Within optB88-vdW//r²SCAN+rVV10, (diethylamino)trimethylsilane adsorbed on amorphous HfO₂ with 6.7×10¹⁴ OH/cm² (1.19 nm² cell) (remark: not checked against measurements; one patch of a glass that a learned potential made) is found to have a molecular adsorption energy (negative if bound) of -1.20 eV.
Within rev-vdW-DF2//r²SCAN+rVV10, MoO2Br2 adsorbed on a full inhibitor layer of bis(dimethylamino)dimethylsilane (bound by SiMe2(NMe2)2 + H* → SiC4H12N* + C2H7N; 1.8 per nm²) on amorphous Al₂O₃ with 7.2×10¹⁴ OH/cm² (1.11 nm² cell) (remark: not checked against measurements; includes a rearrangement of the surface; one patch of a glass that a learned potential made; the slab has a lower form) is found to have a molecular adsorption energy (negative if bound) of -1.03 eV.
Bis(ethylcyclopentadienyl)ruthenium adsorbed on a full inhibitor layer of butylamine (bound by BuNH2 → C4H10N* + ½ H2; 6.1 per nm²), less one molecule per cell, on bare Cu(111) surface (1.48 nm² cell) was studied in optB88-vdW//r²SCAN+rVV10 (remark: not checked against measurements), where its molecular adsorption energy (negative if bound) equals -1.02 eV.
Within optB88-vdW//r²SCAN+rVV10, tetrakis(dimethylamido)titanium adsorbed on a full inhibitor layer of acetic acid (bound by AcOH → C2H3O2* + ½ H2; 7.6 per nm²), less one molecule per cell, on bare Ru(0001) surface (1.57 nm² cell) (remark: not checked against measurements) is found to have a molecular adsorption energy (negative if bound) of -0.76 eV.
Within optB88-vdW//r²SCAN+rVV10, tetrakis(dimethylamido)molybdenum adsorbed on a full inhibitor layer of acetic acid (bound by AcOH + OH* → C2H3O2* + H2O; 3.4 per nm²) on amorphous SiO₂ with 4.1×10¹⁴ OH/cm² (1.45 nm² cell) (remark: not checked against measurements; one patch of a glass that a learned potential made; the slab has a lower form) is found to have a molecular adsorption energy (negative if bound) of -1.01 eV.
HfCl4 adsorbed on a full inhibitor layer of hexafluoroacetylacetone (enol) (bound by Hhfac → C5HO2F6* + ½ H2; 2.0 per nm²) on bare W(110) surface (1.48 nm² cell) was studied in rev-vdW-DF2//r²SCAN+rVV10 (remark: not checked against measurements), where its molecular adsorption energy (negative if bound) equals -0.48 eV.
Bis(cyclopentadienyl)dihydridomolybdenum adsorbed on a full inhibitor layer of acetylacetone (enol) (bound by Hacac + NH2* → C5H7O2* + NH3; 3.4 per nm²) on amorphous Si₃N₄ with surface densities of 4.3 NH₂ and 4.3 NH per nm² (1.16 nm² cell) was studied in rev-vdW-DF2//r²SCAN+rVV10 (remark: not checked against measurements; one patch of a glass that a learned potential made; the slab has a lower form), where its molecular adsorption energy (negative if bound) equals -0.60 eV.
Within RPBE//r²SCAN+rVV10, tetrakis(ethylmethylamido)hafnium adsorbed on bare Pt(111) surface (1.07 nm² cell) (remark: not checked against measurements; crowded by its periodic images; its electronic state is in doubt) is found to have a molecular adsorption energy (negative if bound) of 0.37 eV.